Calculated properties

Q: What does DFT-PBEsol give for CeOs₂Si₂ (space group I4/mmm, tetragonal)?
A: The shear modulus is 86 GPa and the Young's modulus is 224 GPa.

Q: What does DFT-r2SCAN give for Zr5Bi (space group Cmmm)?
A: The shear modulus is 30 GPa and the Young's modulus is 83 GPa.

Task: estimate the DFT-r2SCAN result for YZrSb (space group I4/mmm).
Answer: formation energy -0.94 eV per atom

Task: estimate the DFT-HSE06 result for Al₆C₃N₂ (space group R-3m, rhombohedral).
Answer: formation energy -0.61 eV per atom

Q: What does the Boltzmann equation for a metal (r2SCAN, scaled by Ziman's formula, with PBEsol's spin-orbit correction) give for Sc₂SbS (space group R-3m, rhombohedral) (spin-orbit: if heavy)?
A: The phonon-limited resistivity at 77 K by Ziman's formula in r2SCAN, with any correction for spin-orbit coupling is 5.34 μΩ cm.

Q: What does Boltzmann equation in r2SCAN give for PdTiF₆ (space group R-3, rhombohedral)?
A: The share of the lattice thermal conductivity that is tunnelling between modes at 300 K by the Boltzmann equation in r2SCAN is 6.00 % and the mean width of the phonons, as a share of their frequency, at 300 K by the Boltzmann equation in r2SCAN is 3.30 %.

Task: estimate the DFT-r2SCAN result for NaGdTi2O6 (space group Pmn21).
Answer: bulk modulus 169 GPa

Q: What does DFT-r2SCAN give for Ca₂Pt₃Sb₄ (space group I4/mmm, tetragonal)?
A: The formation energy is -0.77 eV per atom.

Task: estimate the DFT-r2SCAN result for a (100)-oriented CaRhP surface (space group P2₁3, cubic).
Answer: work function 3.63 eV

Q: What does HSEsol give for zircon-type LuPO₄?
A: The static dielectric constant is 8.3.

Task: estimate the r2SCAN+rVV10 result for orthorhombic LaYO₃ (space group Pnma, orthorhombic).
Answer: largest acousto-optic figure of merit for longitudinal sound 0.45 10⁻¹⁵ s³/kg, largest Brillouin figure n⁷p²/ρv 36.8 10⁻⁹ m² s/kg, change of the mean refractive index with pressure 1.32 10⁻³ per GPa and largest stress-optic coefficient 3.99 per TPa

Task: estimate the DD-r2SCANH with spin-orbit coupling result for Mg2CdO3 (space group I4/mmm).
Answer: computed band gap 4.06 eV